| Crystal | Case | Method | Remark | Result |
|---|---|---|---|---|
| carbon-depositing step CCHC* → CHC* + C* on the (0001) face of cobalt | - | RPBE//rev-vdW-DF2 | not checked against measurements | reaction energy E_rxn, non-interacting separate adsorbates 0.26 eV |
| elementary step Rh(acac)(CO)2* → Rh(CO)2* + acac* over Rh(111) | acac: acetylacetonate | optB88-vdW//rev-vdW-DF2 | this method puts whole depositions too far uphill | reaction energy E_rxn, non-interacting separate adsorbates 0.35 eV |
| amorphous HfO2 surface with an OH density of 6.7 nm⁻² | reaction O-H* + HfI4 → O-HfI3* + HI at a full inhibitor layer of aniline (bound by aniline + OH* → C6H6N* + H2O; 4.2 per nm²), in-plane cell area 1.19 nm² | r2SCAN+rVV10 | not checked against measurements; one patch of a glass that a learned potential made; other bonds change too | E(adsorbed products) − E(separated reactants) 0.96 eV; ΔE_rxn (separated reactants → separated products) 0.05 eV |
| clean W(110) surface | reaction WCl5 → WCl4* + Cl* at a full inhibitor layer of bis(dimethylamino)dimethylsilane (bound by SiMe2(NMe2)2 → SiC4H12N* + C2H6N*; 1.3 per nm²), less one molecule per cell,, in-plane cell area 1.48 nm² | r2SCAN+rVV10 | not checked against measurements; other bonds change too | E(adsorbed products) − E(separated reactants) -7.48 eV |
| clean Ru(0001) surface | reaction Ru(dmpd)2 → C14H21Ru* + H* (by C-H scission; Ru(dmpd)2 = bis(2,4-dimethylpentadienyl)ruthenium) at a full inhibitor layer of bis(dimethylamino)dimethylsilane (bound by SiMe2(NMe2)2 → SiC6H17N2* + ½ H2; 1.9 per nm²), in-plane cell area 1.57 nm² | optB88-vdW//r2SCAN+rVV10 | not checked against measurements; a product has no bond to the surface, and might desorb; the inhibitors move aside, over an unknown barrier | E(adsorbed products) − E(separated reactants) 0.70 eV |
| otherwise Cl-covered Si(001) with a (2×1) reconstruction | reaction GeCl2(g) → GeCl2* (addition to dangling bonds; the Ge atom bridges the two sites) at the two atoms of one dimer (bare Ge and bare Ge), in-plane supercell area 2.36 nm² | RPBE//r2SCAN+rVV10 | not checked against measurements | energy of the product relative to the separated reactants 0.02 eV |
| methylated amorphous SiO2 with 2.8 × 10¹⁴ Si-CH3/cm² and 1.4 × 10¹⁴ OH/cm² (SiOCH model) | reaction O-H* + Ru(EtCp)(dmpd) → O-Ru(EtCp)* + Hdmpd (Ru(EtCp)(dmpd) = (2,4-dimethylpentadienyl)(ethylcyclopentadienyl)ruthenium), in-plane cell area 1.45 nm² | r2SCAN+rVV10 | not checked against measurements; one patch of a glass that a learned potential made; the slab may have a lower form | E(adsorbed products) − E(separated reactants) -0.64 eV; ΔE_rxn (separated reactants → separated products) 1.22 eV; byproduct desorption energy, E_des 1.86 eV |
| elementary step SiH2Cl2* + * → SiH2Cl* + Cl* on C54-TiSi2(111) with Si termination | - | RPBE//rev-vdW-DF2 | not checked against measurements | reaction energy E_rxn, non-interacting separate adsorbates -0.28 eV |
| Si36O75H6 model of amorphous SiO2 with a 1:6 OH-to-Si ratio | reaction Si-OH + HCl → Si-Cl + H2O of one molecule with one Si-OH bond, one site selected for low TS energy, d(Si–O) = 1.62 Å, ∠Si–O–H = 118°, attacked Si with 4 O neighbors, leaving O with 1 H and 1 Si | r2SCAN+rVV10 | this method missed its lab check on reaction energies; the glass is a bond-switching model | net reaction energy (zero at infinitely separated molecule and glass, byproduct evolved as free gas, exothermic negative) 0.15 eV |
| the reaction Al(CH3CH(CH2)CH3)* + H* → Al* + CH3CH(CH3)CH3* on Al/Co-terminated CoAl(110) | - | optB88-vdW//rev-vdW-DF2 | this method puts whole depositions too far uphill | reaction energy E_rxn, non-interacting separate adsorbates 0.68 eV |
| the reaction HI* + O* → OH* + I* on Al/Rh-terminated RhAl(110) | - | rev-vdW-DF2 | not checked against measurements | reaction energy E_rxn, non-interacting separate adsorbates -1.47 eV |
| H-covered Ge(001)-2×1, with one Sb atom as the first atom's partner in its dimer | reaction H* + H* → H2(g) (recombinative desorption) at neighbouring atoms of two dimers in one row (Ge-H and Ge-H), no H on Sb, 2.56 nm² cell | r2SCAN+rVV10 | not checked against measurements | net reaction energy to the desorbed, separated products 1.59 eV; energy of reaction to the adsorbed products (desorption not included) 1.52 eV; E_des (product) 0.07 eV |